## Cs₂PbCu₂Cl₆ (No. 12)
r2SCAN+rVV10 results
VBM-referenced center of mass of the occupied Cu 3d partial DOS: -0.89 eV
Cl 3p orbital occupancy per atom: 5.6
VBM-referenced center of mass of the occupied Cl 3p partial DOS: -3.55 eV

## Cs2TcBrCl5 (I4mm)
r2SCAN+rVV10 results
average QTAIM charge of Cs: 0.87 e
average QTAIM charge of Tc: 1.67 e
average QTAIM charge of Br: -0.51 e
average QTAIM charge of Cl: -0.58 e

## CuZnRhO₄ (No. 74)
r2SCAN meta-GGA results
average spin moment ms per Cu site including the moments it induces: 0.77 μ_B
average spin moment ms per Rh site including the moments it induces: 0.77 μ_B

## Ti4In2BN (P-3m1)
r2SCAN meta-GGA results
imaginary part of the dielectric constant due to interband transitions at 0.5 eV: 34
imaginary part of the dielectric constant due to interband transitions at 0.75 eV: 33
imaginary part of the dielectric constant due to interband transitions at 1 eV: 32
imaginary part of the dielectric constant due to interband transitions at 1.25 eV: 31
imaginary part of the dielectric constant due to interband transitions at 1.5 eV: 26
imaginary part of the dielectric constant due to interband transitions at 2 eV: 19

## CaRuAl11 (C2/m)
r2SCAN meta-GGA results
intraband plasma frequency: 4.93 eV
RMS Fermi velocity: 6.37 ×10⁵ m/s
figure of merit ρ0λ: 14.2 ×10⁻¹⁶ Ω m²
ωp,min: 4.04 eV
largest principal value of ωp: 5.66 eV
electrical resistivity times electron mean free path (ρ·λ) for transport along the best axis: 10.9 ×10⁻¹⁶ Ω m²

## MnRhCu₁₄ (No. 38)
r2SCAN meta-GGA results
ΔHf: -0.01 eV atom⁻¹

## CsNaMg₂Bi₂ (No. 99)
r2SCAN+rVV10 shifted to the HSE06 gap results
n(E ⊥ c) at 589 nm: 3.71
c-axis refractive index at 589 nm: 3.74

## RbAgYCl₅ (No. 15)
r2SCAN+rVV10 results
closest Ag–Cl contact distance: 2.57 angstrom
closest Y–Cl contact distance: 2.61 angstrom
closest Rb–Cl contact distance: 3.21 angstrom

## PdAu2Sb4 (C2/m)
r2SCAN meta-GGA results
closest Au–Sb contact distance: 2.71 angstrom
closest Pd–Sb contact distance: 2.76 angstrom

## TlHF₃ (No. 15)
r2SCAN shifted to the HSE06 gap results
long-wavelength limit of the optical refractive index n∞: 1.74
ion-clamped dielectric constant: 3.03
589 nm refractive index: 1.80
long-wavelength birefringence: 0.093
optical birefringence at 589 nm: 0.128
photon energy at which the direct absorption coefficient reaches 1 μm⁻¹: 2.71 eV

## La₂PtGa₇ (No. 99)
r2SCAN meta-GGA results
unscreened Drude ħω_p: 3.38 eV
smallest principal Drude plasma energy ħω_p: 2.38 eV
lowest volume plasmon energy Ep: 13.66 eV
plasmonic FOM (−Re ε/Im ε) at 633 nm: 0.08
solar absorptance of an opaque sample: 37 %
visible light transmittance of a 10 nm film: 18 %

## RaLa2Mn2O7 (I4/mmm)
r2SCAN+U results
La 5d orbital occupancy per atom: 1.2
occupied La 5d band centre relative to EF: -4.06 eV
La 4f orbital occupancy per atom: 0.2
occupied La 4f band centre relative to EF: -3.26 eV
Mn 3d orbital occupancy per atom: 5.0
occupied Mn 3d band centre relative to EF: -4.33 eV